PBEsol ΔSCF on r2SCAN+rVV10 geometries gives a Cl atom (bonded to Si of the surface) of reacted SiHCl3 (split into Cl2HSi (on N and Si) and Cl (on Si)) on pristine β-Si₃N₄(0001) (adsorbed at an areal density of 0.67/nm²) (remark: not checked against measurements; the surface is metastable, as it has a lower form; other products may be lower) a Cl 2p3/2 core-electron binding energy shift (ΔCEBE) relative to Cl bound to Si in an isolated SiHCl₃ molecule of -1.52 eV. HSE06 ΔSCF on r2SCAN+rVV10 geometries predicts that a Cl atom (bonded to Al; Cl-Al 2.12 Å; one of 2 alike) of intact adsorbed AlCl3 on 2×1-reconstructed Si(100) slab with both atoms of every dimer singly F-terminated (adsorbed at an areal density of 0.85/nm²) (remark: not checked against measurements; at best metastable, as a reacted form is lower) has a Cl 2p3/2 core-electron binding energy shift (ΔCEBE) relative to Cl bound to Al in an isolated AlCl₃ molecule of -1.47 eV. HSE06 ΔSCF on r2SCAN+rVV10 geometries predicts that a Cl atom (in CH3AlCl; bonded to Al, and to Cu of the surface) of reacted AlMe2Cl (split into CH3AlCl (on Cu and O) and CH3O (with O from the slab, with no bond to the surface)) on pristine Cu₂O(111) (adsorbed at an areal density of 0.81/nm²) (remark: not checked against measurements; another termination may be more stable; the surface is metastable, as it has a lower form; other products may be lower) has a core-level Cl 2p3/2 binding-energy shift relative to Cl bonded to Al in gaseous AlMe2Cl of -0.41 eV. HSE06 ΔSCF on r2SCAN+rVV10 geometries gives a Cl atom (in C2H6ClSi; bonded to Si) of reacted SiMe3Cl (split into C2H6ClSi (on C) and CH3 (on C)) on bare diamond(100), with symmetric dimers (2×1) (coverage 0.99 per nm²) (remark: not checked against measurements; other products may be lower) a Cl 2p3/2 binding energy shift relative to Cl bonded to Si in gas-phase trimethylchlorosilane of -0.56 eV.